Compound	Symmetry	Method	Lowest zone-center optical phonon frequency (negative if imaginary) [1/cm]
Sr₃MgO	Pm-3m, No. 221	GGA-PBEsol	88.59